[RPBE on r2SCAN geometries] clean Si(100)-p(2×2) (buckled dimers) + 1.7 HF/nm², recoil ejection of H from the surface, kick along the outward normal to the H atom, which has 1 H-Si bond to the surface and lies 0.07 Å below the highest atom, 1.18 nm² cell at 0 K (remark: the same calculation in r2SCAN missed its lab check on differences between elements' cohesive energies): frozen-atom removal energy (to take neutral H far away with every atom frozen) = 3.32 eV